At the GGA-PBEsol level, PbNaAs (P4_2/mmc, no. 131) shows a calculated bandgap energy of 0.00 eV.